formula, symmetry, theory, remark, energy of mixing from Pb3CdSeTe3 and Sn3CdSeTe3 in the Pmmm structure [meV/atom]
SnPb5Cd2Se2Te6, "Fmmm, No. 69", MACE-MPA-0 (machine-learned potential), doubtful: the cell and its end members may not have kept one structure, 2.660